Simulation summary

[r2SCAN] V_O + 2H defect close to the orthorhombic Hf0.5Zr0.5O2(100)/amorphous SiO2 interface, 3.0 Å into the orthorhombic Hf0.5Zr0.5O2 from interface 1 (remark: one site in one model; shallow levels aren't counted; the passivant doesn't stay bonded at the defect; a nearby site is lower; a lower state of another sort isn't counted; its depth differs with its charge): preferred charge state with E_F at the top of the valence band of orthorhombic Hf0.5Zr0.5O2 = 4 e, most stable charge state for E_F at the conduction band minimum of orthorhombic Hf0.5Zr0.5O2 = -1 e
[PBEsol on HSE06 geometries] bixbyite indium oxide, (Mg_In + Zr_In) complex, charge +1, spin 1/2, on the In site with 6 O at a mean 2.18 Å and the In site with 6 O at a mean 2.19 Å, about C1 symmetry, nucleus: Mg with 6 O at 2.12 to 2.20 Å, part of the defect, 2.19 Å from the atom with the most spin: ²⁵Mg quadrupolar coupling constant C_Q = 5.46 MHz, atomic spin population (Voronoi partitioning) = -0.003 electrons